Calculated properties

Crystal, Space group, Method, Mean distance from Nb to its 3 nearest neighbours [Å], Mean distance from W to its 3 nearest neighbours [Å]
tantalum niobium tungsten carbide Ta2Nb3WC4, "Pm, no. 6", GGA-PBEsol, 2.165, 2.117